Computed values

formula & system & functional & remark & result \\
\hline
fluorinated m-HfO2(001), 7.6 F nm⁻² in bridging sites & recoil ejection of Hf from the surface, kick 50° from the outward normal at a random open azimuth to the Hf atom, which has 4 Hf-O and 2 Hf-F bonds to the surface and lies 1.13 Å below the highest atom, 1.06 nm² cell at 0 K & DFT (r2SCAN) & not checked against measurements & E_removal (neutral Hf to infinite separation, unrelaxed) 25.41 eV \\
Si(100)(2×1) with H–Si–Si–H dimers after taking up 3.4 × 10¹⁴ HCl/cm² & recoil ejection of H from the surface, T = 0 K, cell area A = 1.18 nm², outward recoil ⊥ surface, H bound to 1 surface Si, height −2.10 Å relative to the topmost atom & HSE06 on r2SCAN geometries & the same calculation in r2SCAN missed its lab check on differences between elements' cohesive energies & E_removal (neutral H to infinite separation, unrelaxed) 3.48 eV \\